DFT (PBEsol) gives YInO$_2$S in P4mm (remark: doubtful) a direction-averaged hole mass m$_h$ (harmonic mean) of 0.660 m0.
DFT (PBEsol) gives KBiSeTe in R3m (remark: doubtful) a direction-averaged hole mass m$_h$ (harmonic mean) of 1.565 m0.
WC gives RaTe$_3$ in P$\bar{4}$2$_1$m (remark: doubtful) a direction-averaged hole mass m$_h$ (harmonic mean) of 0.558 m0.
DFT (PBEsol) gives Y$_2$ScInN$_4$ in Pmmm a direction-averaged hole mass m$_h$ (harmonic mean) of 0.414 m0, a G$_{Hill}$ of 119.4 GPa, a VRH-averaged elastic modulus E of 292.3 GPa, a Poisson's ratio (Hill) of 0.224 and a longitudinal sound velocity v$_l$ (polycrystalline) of 7.361 km s⁻¹.
DFT (PBEsol) gives CsClF in I4/mmm (remark: doubtful) a direction-averaged hole mass m$_h$ (harmonic mean) of 4.386 m0.
DFT (PBEsol) gives AlB2N2P in I-4m2 a direction-averaged hole mass m$_h$ (harmonic mean) of 0.369 m0, a G$_{Hill}$ of 166.2 GPa, a VRH-averaged elastic modulus E of 397.3 GPa, a stiffness matrix element C11 of 472.7 GPa and a stiffness matrix element C12 of 33.53 GPa.
r²SCAN+rVV10 gives TlTeH in P$\bar{1}$ (remark: doubtful: it relaxed to a cell whose proportions differ from the given one's by over 8%) a direction-averaged hole mass m$_h$ (harmonic mean) of 2.528 m0.
r²SCAN+rVV10 predicts that Cs2ZrBr5I in I4mm has a direction-averaged hole mass m$_h$ (harmonic mean) of 0.960 m0.
r2SCAN meta-GGA gives Ca$_2$GaSbO$_6$ in I4/m (remark: doubtful) a direction-averaged hole mass m$_h$ (harmonic mean) of 1.701 m0.
DFT (PBEsol) predicts that Si$_2$AsN$_3$ in P2$_1$ has a direction-averaged hole mass m$_h$ (harmonic mean) of 0.768 m0.
DFT-LDA gives ZnBe4Se2Te3 in I-4m2 a direction-averaged hole mass m$_h$ (harmonic mean) of 0.311 m0.
DFT (PBEsol) gives MgZn$_2$Hg$_3$S$_5$Se in Cm a direction-averaged hole mass m$_h$ (harmonic mean) of 0.167 m0, a G$_{Hill}$ of 19.35 GPa, a VRH-averaged elastic modulus E of 52.67 GPa, a maximum phonon frequency at Γ (simulation cell) of 349.6 cm^-1, an energy relative to the composition-weighted average of MgZn$_5$S$_5$Se and MgHg$_5$S$_5$Se in their Cm forms of 8.293 meV/atom and a Poisson's ratio (Hill) of 0.361.
revTPSS gives RbKCdO$_2$ in I4mm a direction-averaged hole mass m$_h$ (harmonic mean) of 2.074 m0.
AM05 gives CsLiHfBr$_4$Cl$_2$ in C2 (remark: doubtful) a direction-averaged hole mass m$_h$ (harmonic mean) of 5.279 m0.
r2SCAN meta-GGA gives BaScF$_5$ in P4/mmm (remark: doubtful) a direction-averaged hole mass m$_h$ (harmonic mean) of 2.075 m0.
rVV10 gives AsSBr in P-1 a direction-averaged hole mass m$_h$ (harmonic mean) of 1.008 m0.
r2SCAN meta-GGA predicts that Mg$_6$HgO$_7$ in Immm has a direction-averaged hole mass m$_h$ (harmonic mean) of 2.351 m0.
DFT (PBEsol) predicts that NaLi$_2$P in R3m (remark: doubtful) has a direction-averaged hole mass m$_h$ (harmonic mean) of 0.372 m0.
DFT (PBEsol) gives CuHg$_2$AlS$_4$ in I$\bar{4}$ (remark: doubtful: the gap is so narrow that the bands may be inverted) a direction-averaged hole mass m$_h$ (harmonic mean) of 0.149 m0.
DFT-LDA predicts that La$_4$Se$_3$S$_3$ in Pmc2$_1$ has a direction-averaged hole mass m$_h$ (harmonic mean) of 0.599 m0.
WC predicts that Cs2PbSe2O8 in R-3m has a direction-averaged hole mass m$_h$ (harmonic mean) of 2.749 m0.
vdW-DF-cx predicts that SrCa2F6 in P-31m (remark: doubtful) has a direction-averaged hole mass m$_h$ (harmonic mean) of 3.323 m0.
DFT-LDA predicts that Cs$_2$AsF$_5$ in I4mm (remark: doubtful) has a direction-averaged hole mass m$_h$ (harmonic mean) of 5.952 m0.
r²SCAN+D3(BJ)-ATM gives Sc$_3$Al$_3$N$_2$O$_6$ in C2/m a direction-averaged hole mass m$_h$ (harmonic mean) of 1.436 m0.
DFT (PBEsol) gives GeSi$_9$ in Imm2 a direction-averaged hole mass m$_h$ (harmonic mean) of 0.206 m0, a G$_{Hill}$ of 60.85 GPa, a VRH-averaged elastic modulus E of 149.4 GPa, a Poisson's ratio (Hill) of 0.227 and a H$_V$ (empirical estimate) of 9.188 GPa.
AM05 predicts that In$_4$Se$_5$S in Pm (remark: doubtful) has a direction-averaged hole mass m$_h$ (harmonic mean) of 0.710 m0.
r2SCAN meta-GGA predicts that CaPb$_3$F$_8$ in Pm$\bar{3}$m (remark: doubtful) has a direction-averaged hole mass m$_h$ (harmonic mean) of 2.465 m0.
DFT-LDA gives Ba$_3$Se$_2$Te in P$\bar{3}$m1 a direction-averaged hole mass m$_h$ (harmonic mean) of 0.464 m0, a G$_{Hill}$ of 22.38 GPa, a VRH-averaged elastic modulus E of 56.79 GPa, a stiffness matrix element C11 of 69.03 GPa and a stiffness matrix element C12 of 22.14 GPa.
DFT (PBEsol) gives Ga$_2$AlAsSeS$_2$ in Cm (remark: doubtful: the gap is so narrow that the bands may be inverted) a direction-averaged hole mass m$_h$ (harmonic mean) of 0.575 m0.
r2SCAN meta-GGA gives K2Mg3GeP4 in C222 (remark: doubtful) a direction-averaged hole mass m$_h$ (harmonic mean) of 0.788 m0.
DFT (PBEsol) predicts that Cs$_2$K$_2$ZnSb$_2$ in R$\bar{3}$m has a direction-averaged hole mass m$_h$ (harmonic mean) of 1.365 m0, a G$_{Hill}$ of 6.15 GPa, a VRH-averaged elastic modulus E of 15.70 GPa, a stiffness matrix element C11 of 20.99 GPa and a stiffness matrix element C12 of 7.93 GPa.
TASK gives Ga$_3$AlBN$_5$ in R3m a direction-averaged hole mass m$_h$ (harmonic mean) of 0.606 m0.